Simulation summary

Hg1 Li1 O4 P1 [P-421m, #113] / r2SCAN+rVV10 / calculated Eg^dir (with SOC): 3.08 eV
Au1 Ba2 In1 O4 [P4/mmm, #123] / r2SCAN meta-GGA / calculated Eg^dir (with SOC): 2.16 eV
Rb2ThSi3O9 [P63/m] / r2SCAN meta-GGA / calculated Eg^dir (with SOC): 5.21 eV
CdAl4Sb4S [R3m] / r2SCAN+rVV10 / calculated Eg^dir (with SOC): 0.79 eV
PbC4NH5S2 [P-1] / r2SCAN+rVV10 / calculated Eg^dir (with SOC): 2.31 eV
HgZnSe2 [Pna21] / r2SCAN+rVV10 / calculated Eg^dir (with SOC): 0.42 eV
Ac2 Cl1 I2 N1 [Ibam, #72] / r2SCAN+rVV10 / calculated Eg^dir (with SOC): 2.90 eV
C8H4N4O2Pb [C2221, #20] / r2SCAN+rVV10 / calculated Eg^dir (with SOC): 3.72 eV
aluminum antimonide (AlSb) [F-43m, #216] / r2SCAN+rVV10 / calculated Eg^dir (with SOC): 1.89 eV; vs observed: smallest direct gap 2.22 eV (single crystal, 300 K, p-type, electroreflectance)
Sr3Ga3Ge2SbO14 [P321] / r2SCAN meta-GGA / calculated Eg^dir (with SOC): 4.03 eV
Ag1 Sr1 Te3 Y1 [Cmcm, #63] / r2SCAN+rVV10 / calculated Eg^dir (with SOC): 1.14 eV
Li2CuSb [F-43m] / r2SCAN meta-GGA / calculated Eg^dir (with SOC): 1.28 eV